Formula	Symmetry	System	Functional	Remark	Result
In at the coincidence interface of Cu(111) with Ta-terminated trigonal Ta2N(0001)	-	substituting on the most open Cu site, one solute atom per 0.72 nm², matched at 13:9 surface cells, rotated by 13.9°, Ta2N strained by -1.2% and -1.2%	r2SCAN	not checked against measurements; an idealized interface, with no sites tried inside the Ta2N	E_seg vs. substitutional solute in bulk Cu (E_seg < 0: segregation favored) 0.06 eV
AlCl2I adsorbed on Al/Ir-terminated IrAl(110)	-	-	rev-vdW-DF2	this method missed its lab check on binding energies	adsorption free energy in the harmonic approximation at 200 °C and 10 Pa -1.38 eV; adsorption free energy in the harmonic approximation at 300 °C and 10 Pa -1.12 eV; adsorption free energy in the harmonic approximation at 400 °C and 10 Pa -0.86 eV
reaction Ru(CH3)Cp(CO)2* + H* → Ru(CH3)(CO)2* + CpH* on Ru(0001)	-	-	harmonic transition-state theory on RPBE//rev-vdW-DF2	only an estimate, as no saddle converged	common logarithm of the rate constant of the forward reaction in s⁻¹ per site, at 200 °C and unit coverages 3.3; common logarithm of the rate constant of the forward reaction in s⁻¹ per site, at 300 °C and unit coverages 5.2; common logarithm of the rate constant of the forward reaction in s⁻¹ per site, at 400 °C and unit coverages 6.5; common logarithm of the rate constant of the back reaction in s⁻¹ per site, at 300 °C and unit coverages 2.9
Hf3Ir5B2	P4/mbm	crystal structure from r2SCAN	PBEsol + Boltzmann transport with a constant mean free path	not checked against measurements	three-axis average of the transverse orbital MR at a field-mean free path product of 100 T nm 0.89 %; three-axis average of the transverse orbital MR at a field-mean free path product of 1000 T nm 56 %; longitudinal orbital magnetoresistance Δρ/ρ at Bℓ = 100 T nm, averaged over three axes 0.40 %; longitudinal orbital magnetoresistance Δρ/ρ at Bℓ = 1000 T nm, averaged over three axes 14 %
two-atom system of uncharged N and Tl in free space	-	lowest-lying state found, rV(r)/(Z_1Z_2) in atomic units	scalar-relativistic r2SCAN	not checked against measurements	Coulomb screening factor for atoms 0.2 Å apart 0.218; Coulomb screening factor for atoms 0.25 Å apart 0.170; Coulomb screening factor for atoms 0.3 Å apart 0.133; Coulomb screening factor for atoms 0.35 Å apart 0.104; Coulomb screening factor for atoms 0.4 Å apart 0.0834; Coulomb screening factor for atoms 0.45 Å apart 0.0676
monoclinic (P21/c) ZrO2 with Ti on 6.25% of the cation sites	-	stress-free, one quasi-random Zr30Ti2O64 cell	r2SCAN+rVV10	-	tr(ε^S)/3 (static, relative) 21.1; lowest principal static dielectric constant at constant strain 16.7; intermediate principal static κ at fixed strain 22.2; largest principal static dielectric constant at fixed strain 24.3
the reaction SiCl3I* → SiCl2I* + Cl* on Si-terminated NbSi2(10-12)	-	-	r2SCAN+rVV10//rev-vdW-DF2	the same calculation in rev-vdW-DF2 missed its lab check; further bonds break past the saddle	activation energy from the adsorbed reactant 0.72 eV; transition-state level on the energy profile, with the gas-phase reactant as zero 0.17 eV
clean surface of InGaZnO4 in the amorphous phase	-	Zr atom (bonded to 4 N, and to 2 O of the surface) of intact adsorbed Zr(NMe2)4, surface coverage 0.86 nm⁻²	HSE06 ΔSCF on r2SCAN+rVV10 geometries	not checked against measurements; one small patch, and a learned potential made the glass; partly dissociated, with a bond stretched by over 18%; less sure for a transition metal in a compound	core-level Zr 3d5/2 binding-energy shift (relative to Zr bonded to 4 N in gaseous Zr(NMe2)4) 2.28 eV
amorphous phase of In-Ga-Zn-O with 3:1:2 cation stoichiometry	-	O atom (bonded to 1 In, 1 Ga and 1 Zn; 2.89 Å from the defect) at an O vacancy holding one H (charge +1; as H on metal; the missing O was bonded to 4 In; nearest metals In at 2.0 Å, In at 2.3 Å, In at 2.4 Å, In at 2.4 Å and In at 3.4 Å)	LAK on r2SCAN geometries	such values missed their lab check; a learned potential made the glass; the structure isn't a minimum in HSE06; includes a lasting rearrangement of the glass; the sign means little, as η is near 1	¹⁷O NMR quadrupolar coupling parameter C_Q -2.45 MHz
TiN(100) (clean surface)	-	tricarbonyl(2,3-dimethylbutadiene)ruthenium adsorbed on a full inhibitor layer of aniline (bound by aniline → C6H6N* + ½ H2; 4.5 per nm²), less one molecule per cell,, surface cell area 1.78 nm², p = 10 Pa	transition-state theory on r2SCAN+rVV10	not checked against measurements; with estimated vibrations	log₁₀ of the equilibrium fractional surface coverage of the undissociated molecule at 250 °C, reactions excluded -10.3
the reaction CH2N(CH2)CHC(CH2)O* → CH2NCHC(CH2)O* + CH2* on Cu(111)	-	-	optB88-vdW//rev-vdW-DF2	the same calculation in rev-vdW-DF2 missed its lab check	activation energy from the adsorbed reactant 1.56 eV
H interstitial in amorphous In-Ga-Zn-O (In:Ga:Zn = 1:4:1)	-	q = -1, H attached to an O that binds Ga at 2.03 Å, Ga at 2.06 Å and In at 2.49 Å, with the second-nearest O 1.9 Å from H	r2SCAN	a learned potential made the glass; this method's wavenumbers just missed their lab check	O-H stretching frequency in the harmonic approximation 3374 cm^-1; interatomic distance of the O–H bond 0.983 Å; Q_B(H) 0.60 e
La-doped layered hexagonal GaN (33.3% of cation sites, layers held flat)	-	Ga32La16N48 SQS supercell, one configuration, coherent with wurtzite (0001) at 0% biaxial strain	r2SCAN+rVV10	-	average Bader charge of Ga 1.55 e; average Bader charge of La 1.87 e; average Bader charge of N -1.66 e
bare α-Al2O3(0001)	-	etch step *Al + *OH + HCl(g) → *Al-Cl + H2O(g) (HCl turning OH into H2O; once the site has reacted with 1 HCl), 1.37 nm² cell	HSE06-D3(BJ)//r2SCAN+rVV10	not checked against measurements; a barrierless path may exist; the barrier may be largely the molecule's release from another site	intrinsic barrier from the adsorbed state 0.69 eV; transition state energy with respect to the separated reactants -0.25 eV; reverse activation barrier relative to the adsorbed products 0.64 eV; highest overall barrier between any state and a later state, with the desorption step counted 1.52 eV
In-Ga-O in the amorphous phase (In:Ga at. ratio 1:1)	-	In atom (bonded to 5 O at 2.08 to 2.21 Å), non-defective cell, melt-quench realization 4	LAK on r2SCAN geometries	such values missed their lab check, which had only other elements; a learned potential made the glass	C_Q(¹¹⁵In) 164 MHz
gaseous CCl2I	-	name: dichloroiodomethyl radical	ωB97M-V//ωB97X-D3(BJ)	-	adiabatic ionisation potential (AIP) 7.78 eV
the gas-phase reaction In(nPr)Cl2 → InCl2 + nPr	-	-	a collision-limit estimate on PBE0-D3(BJ)	not checked against measurements	upper limit of log10 k∞ (k∞ in s⁻¹) at 200 °C -6.9; upper limit of log10 k∞ (k∞ in s⁻¹) at 300 °C -2.3; upper limit of log10 k∞ (k∞ in s⁻¹) at 400 °C 1.0
the reaction CH2C* + O* → CHC* + OH* on Rh(211)	-	-	harmonic transition-state theory on rev-vdW-DF2	this method missed its lab check on barriers	common logarithm of the rate constant of the forward reaction in s⁻¹ per site, at 200 °C and unit coverages 1.1; common logarithm of the rate constant of the forward reaction in s⁻¹ per site, at 300 °C and unit coverages 3.1; common logarithm of the rate constant of the forward reaction in s⁻¹ per site, at 400 °C and unit coverages 4.6; common logarithm of the rate constant of the back reaction in s⁻¹ per site, at 300 °C and unit coverages -2.1
gaseous MoH6	-	name: molybdenum hexahydride	B2GP-PLYP-D3(BJ)//ωB97X-D3(BJ)	not checked against measurements	vertical ionisation energy (VIE) 10.74 eV; IP_ad (cation rearranges during geometry optimization) 7.55 eV; EA (vertical) 0.71 eV; AEA 1.41 eV; VDE of the anion 2.55 eV
the gas-phase dissociative ionization e⁻ + CHI2 → CHI + I⁺ + 2 e⁻	-	-	CCSD(T)//ωB97X-D3(BJ)	not checked against measurements; a ground state's spin is unsure; spin-contaminated	0 K thermochemical limit for the reaction 12.68 eV
bare monoclinic ZrO2(001)	-	etch step HBr(g) → Br (on 2 Zr) + H (on 1 O) (HBr splitting its H-Br bond, starting over Zr and O), 1.07 nm² cell	r2SCAN+rVV10	the surface is metastable, as it has a lower form	calculated initial thin-slab band gap including surface states 3.98 eV; calculated HOMO–LUMO gap of the thin slab with the reaction products adsorbed, including surface states 3.69 eV
one HF molecule on free-standing monolayer 1H-MoS2 with one Mo vacancy	-	in the van der Waals well	r2SCAN+rVV10	-	maximum displacement of the membrane atoms 0.18 Å; total magnetization 0.00 μB
hafnium oxide	Pca21	pair made of a vacancy on the O sublattice and N replacing O, charge 0, spin 1/2, on the O site with 3 Hf at a mean 2.10 Å and the O site with 4 Hf at a mean 2.18 Å, about C1 symmetry, nucleus: N with 4 Hf at 2.07 to 2.21 Å, part of the defect, 4.47 Å from the atom with the most spin	DD-PBE0 on HSE06 geometries	the electron may be partly the host's own; the sign means little, as η is near 1	C_Q(¹⁴N) -0.75 MHz
perovskite SrTiO3 with 4 Sr replaced by Ca in a supercell of 8 formula units	-	one quasi-random cell, (001) film clamped to the lattice of SrMoO3, space group Pm, pseudocubic axes a ≤ b	PBEsol	the same calculation in r2SCAN+rVV10 missed its lab check; the perovskite cell's tilts and polarity may come from its cation order; for one orientation of the dopants; the cell is polar, so this may be a frozen ferroelectric's response; r2SCAN+rVV10 missed a lab check of how strain shifts anatase's soft mode; omits the quantum motion that keeps real SrTiO3 non-polar	soft TO mode frequency for E ∥ a 120 cm^-1; soft-mode frequency ω_s in the b direction 70 cm^-1; soft-mode frequency (E ∥ c) 104 cm^-1; fraction of the a-axis ionic permittivity due to the soft mode 0.10; relative contribution of the soft mode to the lattice dielectric constant along b 0.38; proportion of the ionic dielectric response along c arising from the soft phonon 0.19
gaseous SiCl2(NMe3)	-	name: dichloro(trimethylamine)silicon	ωB97M-V//ωB97X-D3(BJ)	not checked against measurements	vertical ionisation energy (VIE) 8.18 eV; adiabatic ionisation potential (AIP) 7.42 eV; adiabatic electron affinity (optimised anion fragmented but still loosely held together) 0.06 eV; vertical electron detachment energy of the weakly bound anionic fragment complex 2.88 eV
bare Ir(111)	-	ordered monolayer of the thiol C12H26S (R-SH → RS* + ½ H2, R = dodecyl), 5.24 molecules per nm², 1 per cell	optB88-vdW on rev-vdW-DF2 geometries	not checked against measurements; a thicker slab probably binds a little more strongly	average reaction energy per adsorbate (uncoated surface and gas as reference, negative = favourable) -2.82 eV
orthorhombic Pca2_1 Hf0.5Zr0.5O2 with Y and Gd on 3.12% and 3.12% of the cation sites and compensating V_O on 1.56% of the O sites	-	fully relaxed at zero stress, one Hf15Zr15YGdO63 special quasirandom structure, uniform switching path that exchanges the polar and spacer layers	r2SCAN+rVV10	-	mean anion–cation relative displacement 0.532 Å; average effective charge carried by an anion during switching -1.96 e
α-cristobalite SiO2(101) with 4.9 single silanols per nm²	-	etch step (*O)SnF3 + HCl(g) → *OH + SnClF3(g) (HCl breaking the last Sn-O back bond; once the site has reacted with 2 HF; Sn in place of the reacting Si atom; the site also has a dative bond to *OH), 1.63 nm² cell	rev-vdW-DF2//r2SCAN+rVV10	r2SCAN+rVV10 missed its lab check on barriers; the products lie above the transition state; the saddle covers only part of the step	ΔE‡ relative to the adsorbed reactants 0.71 eV; TS energy relative to isolated reactants 0.30 eV; maximum energy increase from any state to any later state along the reaction path, counting desorption 0.95 eV
dissociative attachment process e + GeBr3I → I + GeBr3⁻ in the gas phase	-	-	r2SCAN-D4//ωB97X-D3(BJ)	not checked against measurements	0 K thermochemical limit for the reaction -1.40 eV
two-atom system of uncharged Fe and Ag in free space	-	lowest-lying state found, taken as positive with the positive pole at Ag	scalar-relativistic r2SCAN	-	dipole at 1.3 Å internuclear separation -0.10 D; dipole at 1.4 Å internuclear separation -0.55 D; dipole at 1.5 Å internuclear separation 0.15 D; dipole at 1.6 Å internuclear separation 0.01 D; dipole at 1.8 Å internuclear separation -0.25 D; dipole at 2 Å internuclear separation -0.31 D
cleavage of the Ge–H bond in Ge(OH)3-H by aqueous HF	-	1 M etchant, 3 more waters treated explicitly, associative channel	LC-ωPBE-D3(BJ)/SMD//B3LYP-D4	this method missed its lab check; ωB97M-V's barriers for Ge and SiGe are far above those from measured etch rates	Gibbs free energy barrier at 25 °C (largest rise from the reactants or any preceding minimum) 127.2 kJ/mol; lg(k/s⁻¹) per bond from Eyring theory at 25 °C and c(etchant) = 1 mol/L -9.5
H2_i molecule in a-In-Ga-Zn-O at an In:Ga:Zn atomic ratio of 3:1:1	-	mean over sites next to voids	r2SCAN	a learned potential made the glass; not checked against measurements	minimum activation energy for one-step splitting of H2 into one metal-bonded H and one OH group at charge 0 0.52 eV; smallest site-to-site hopping barrier of H2 (one hop, charge 0) 1.11 eV